According to DFT (r2SCAN), Zn3Mo2O9 (P21/m, no. 11) has a modulus of rigidity (G) of 27.9 GPa, a Young's modulus of 70.9 GPa, a Poisson's ratio of 0.27, a mass density of 4.32 g cm⁻³, a hydrostatic bulk modulus of 48.9 GPa and an A^U of 0.45.
At the DFT (r2SCAN) level, Nb2Ge (I4/mcm, no. 140) shows a modulus of rigidity (G) of 94.2 GPa, a Young's modulus of 242 GPa, a Poisson's ratio of 0.29, a mass density of 8.40 g cm⁻³, a hydrostatic bulk modulus of 189 GPa and an A^U of 0.19.
At the DFT (r2SCAN) level, Sr2Pt2Al (C2/c, no. 15) shows a modulus of rigidity (G) of 33.5 GPa, a Young's modulus of 86.8 GPa, a Poisson's ratio of 0.30, a mass density of 8.28 g cm⁻³, a hydrostatic bulk modulus of 70.8 GPa and an A^U of 0.15.
At the DFT (r2SCAN) level, YPd8Al4 (I4/mmm, no. 139) shows a modulus of rigidity (G) of 53.9 GPa, a Young's modulus of 144 GPa, a Poisson's ratio of 0.34, a mass density of 8.56 g cm⁻³, a hydrostatic bulk modulus of 150 GPa and an A^U of 0.47.
At the DFT (r2SCAN) level, RhPdP (Pnma, no. 62) shows a modulus of rigidity (G) of 60.2 GPa, a Young's modulus of 163 GPa, a Poisson's ratio of 0.36, a mass density of 9.65 g cm⁻³, a hydrostatic bulk modulus of 179 GPa and an A^U of 0.49.
According to DFT (r2SCAN), W2Ir2PtB5 (Imm2, no. 44) has a modulus of rigidity (G) of 163 GPa, a Young's modulus of 416 GPa, a Poisson's ratio of 0.27, a mass density of 15.4 g cm⁻³, a hydrostatic bulk modulus of 305 GPa and an A^U of 0.07.
According to DFT (r2SCAN), lautite (CuAsS) has a modulus of rigidity (G) of 34.6 GPa, a Young's modulus of 90.1 GPa, a Poisson's ratio of 0.30, a mass density of 4.90 g cm⁻³, a hydrostatic bulk modulus of 76.2 GPa and an A^U of 0.84. Experimentally, CuAsS (lautite, Pna21) has a density of 4.9 g/cm³ (measured).
According to DFT (r2SCAN), LaRh2Ga2 (I4/mmm, no. 139) has a modulus of rigidity (G) of 46.8 GPa, a Young's modulus of 123 GPa, a Poisson's ratio of 0.31, a mass density of 8.54 g cm⁻³, a hydrostatic bulk modulus of 108 GPa and an A^U of 0.31.
According to DFT (r2SCAN), TaPt8 (I4/mmm, no. 139) has a modulus of rigidity (G) of 89.1 GPa, a Young's modulus of 241 GPa, a Poisson's ratio of 0.35, a mass density of 20.8 g cm⁻³, a hydrostatic bulk modulus of 274 GPa and an A^U of 0.35.
At the DFT (r2SCAN) level, Zr6CuSe2 (P-62m, no. 189) shows a modulus of rigidity (G) of 64.1 GPa, a Young's modulus of 164 GPa, a Poisson's ratio of 0.28, a mass density of 7.20 g cm⁻³, a hydrostatic bulk modulus of 124 GPa and an A^U of 0.05.
At the DFT (r2SCAN) level, half-Heusler VRuSb (F-43m, no. 216) shows a modulus of rigidity (G) of 54.0 GPa, a Young's modulus of 147 GPa, a Poisson's ratio of 0.36, a mass density of 8.39 g cm⁻³, a hydrostatic bulk modulus of 176 GPa and an A^U of 0.04.
According to DFT (r2SCAN), YbZn2 (Imma) has a modulus of rigidity (G) of 29.5 GPa, a Young's modulus of 76.1 GPa, a Poisson's ratio of 0.29, a mass density of 8.58 g cm⁻³, a hydrostatic bulk modulus of 59.6 GPa and an A^U of 0.38.
According to DFT (r2SCAN), Pd9InSb2 (P4/mmm) has a modulus of rigidity (G) of 53.6 GPa, a Young's modulus of 145 GPa, a Poisson's ratio of 0.35, a mass density of 11.3 g cm⁻³, a hydrostatic bulk modulus of 162 GPa and an A^U of 0.18.
According to r²SCAN+rVV10, CsNdTe2 (R-3m, no. 166) has a modulus of rigidity (G) of 17.0 GPa, a Young's modulus of 42.7 GPa, a Poisson's ratio of 0.26, a mass density of 5.38 g cm⁻³, a hydrostatic bulk modulus of 29.4 GPa and an A^U of 1.2.
At the r²SCAN+rVV10 level, C10H5BrO3 (P-1, no. 2) shows a modulus of rigidity (G) of 5.4 GPa, a Young's modulus of 14.4 GPa, a Poisson's ratio of 0.34, a mass density of 2.06 g cm⁻³, a hydrostatic bulk modulus of 13.9 GPa and an A^U of 10.
At the r²SCAN+rVV10 level, Ba2AuSb (Fm-3m) shows a modulus of rigidity (G) of 19.5 GPa, a Young's modulus of 49.7 GPa, a Poisson's ratio of 0.28, a mass density of 7.15 g cm⁻³, a hydrostatic bulk modulus of 36.8 GPa and an A^U of 0.21.